Computed values

HfCoIn5 in P4/mmm, Cd substituting for In (12-fold site), 1 in 20 by DFT-LDA (remark: doubtful: it includes the strain energy of another functional's geometry) => energy of substitution -0.25 eV
Nb5Ru6Pt in Immm, (001) surface, 12.7 Å film by GGA-PBEsol => density of electronic states g(E) within roughly 0.2 eV on either side of the Fermi level 0.752 states/eV per atom
GaIrZr₄ in #124, neutral Zr-on-Ga antisite, 24-atom simulation cell by HISS => density of electronic states g(E) within roughly 0.4 eV on either side of the Fermi level 0.832 states/eV per atom
AgPt₁₂Zn₃ in #123, neutral Pt-site vacancy (site 5 of 5), 32-atom simulation cell by r²SCAN => average outward movement of the atoms coordinating the defect site -0.046 angstrom, displacement d_max of the most displaced host atom 0.098 angstrom
fluorite-type PtSn₂ in #225, substitutional Ga on the Pt site, on 1 of 8 sublattice sites by HISS (remark: doubtful) => density of electronic states g(E) within roughly 0.4 eV on either side of the Fermi level 0.324 states/eV per atom
CdS₆Se₂Zn₇ in #156, neutral Cd-on-Zn antisite (site 6 of 7), 48 atoms per supercell, pure elements as reference by HSE (remark: doubtful: it includes the strain energy of another functional's geometry) => defect formation energy 0.65 eV
ScHfP2 in R-3m, (10-10) surface, 10.6 Å film by HSE => theoretical band gap Eg 0.00 eV
HfS₂Se₂V in #8 by r2SCAN+D3(BJ) => density of electronic states g(E) within roughly 0.2 eV on either side of the Fermi level 0.289 states/eV per atom, spin polarization near the Fermi level 67.63 %, highest spin magnetic moment among all atomic sites 1.339 μ_B
IrRh2Pt in R-3m, (11-20) surface, 6.8 Å film by HSE (remark: doubtful: it includes the strain energy of another functional's geometry) => specific surface energy 2.56 J m⁻²
Ga₂InRhSc₄(112̄0) surface in #166, 11.8 Å thick by r2SCAN+rVV10+SOC => density of electronic states g(E) within roughly 0.2 eV on either side of the Fermi level 0.543 states/eV per atom
InSbSnS in R3m, (11-20) surface, 4.8 Å film by r²SCAN => EA 3.85 eV
AsPd₁₄Zn in #38, neutral Zn-on-Pd antisite (site 1 of 7), 32 atoms per supercell, pure elements as reference by PET-OMAD-S (machine-learned potential) => defect formation energy -1.34 eV
MnIr2Co in P4/mmm, neutral N interstitial, 32-atom cell by HSE => total magnetization of the cell 43.64 μ_B, highest spin magnetic moment among all atomic sites 3.840 μ_B
beta-LiSn by DFT-LDA => density of electronic states g(E) within roughly 0.4 eV on either side of the Fermi level 0.275 states/eV per atom
AuSn(001) surface in #62, 8.3 Å thick by HSEsol (remark: doubtful: it includes the strain energy of another functional's geometry) => specific surface energy 0.66 J m⁻²
Cs₃PS₃ in #160 by HSE => cell parameter a 11.14 angstrom, unit-cell parameter c 6.928 angstrom, ρ_calc 3.515 g/cm3, average nearest-neighbor distance 2.699 angstrom, mean nearest-neighbour distance of S 2.107 angstrom